First-principles data

crystal & case & theory & remark & average phonon-defect relaxation rate 1/τ at 3 THz, mass mismatch only [ns⁻¹] & average phonon-defect relaxation rate 1/τ at 4 THz, mass mismatch only [ns⁻¹] & average phonon-defect relaxation rate 1/τ at 6 THz, mass mismatch only [ns⁻¹] & average phonon-defect relaxation rate 1/τ at 8 THz, mass mismatch only [ns⁻¹] & average phonon-defect relaxation rate 1/τ at 12 THz, mass mismatch only [ns⁻¹] & average phonon-defect relaxation rate 1/τ at 16 THz, mass mismatch only [ns⁻¹] \\
\hline
cubic BN & Zn on B's site, charge +1, 2 unpaired electrons, no free-carrier scattering, 1e20 defects/cm³ & r2SCAN + T-matrix and Boltzmann transport & this method missed its lab check on dopants that give free carriers; leaves out scattering by the defect's spin or reorientation; rough, as its spin state depends on the k-points; sensitive to a small gap between the defect's levels & 0.52 & 2.1 & 22 & 280 & 120 & 65 \\